Simulation summary

| formula | space group | theory | result | lab value |
|---|---|---|---|---|
| CoNi$_{2}$Ag$_{3}$ | Cm | PBEsol | mass per unit volume 10.04 g/cm3; mean distance to the closest neighbouring atom 2.498 Å; cell length a 7.065 Å; unit cell dimension b 4.456 Å; lattice constant c 5.293 Å; lattice parameter β (conventional cell) 97.13 deg | - |
| ZrSiO4 | Cmc21 | PBEsol | mass per unit volume 2.167 g/cm3; mean distance to the closest neighbouring atom 1.682 Å; cell length a 5.840 Å; unit cell dimension b 10.12 Å; lattice constant c 9.511 Å; average distance from the Zr site to its 4 nearest neighbors 1.944 Å | ZrSiO4 (phase not stated): density 4.68 g/cm³ |
| MgSnO$_{2}$ | P4/nmm | rev-vdW-DF2 | mass per unit volume 4.173 g/cm3; mean distance to the closest neighbouring atom 2.125 Å; cell length a 3.941 Å; lattice constant c 8.968 Å; average distance from the Mg site to its 4 nearest neighbors 1.976 Å | - |
| ordered InGa$_{0.5}$Al$_{0.5}$S$_{3}$ | P$\bar{6}$m2 | PBEsol | mass per unit volume 4.171 g/cm3; mean distance to the closest neighbouring atom 2.429 Å; cell length a 3.948 Å; lattice constant c 15.30 Å; d$_{avg}$ (S site to first-shell neighbours) 2.465 Å | - |